[DFT (r2SCAN)] In5GaP6 (#156), (0001) plane strained biaxially by +2%, remaining dimensions unchanged: mean nearest-neighbour distance = 2.537 Å, minimum distance from P to its nearest neighbors = 2.390 Å, longest P bond length in the first coordination shell = 2.589 Å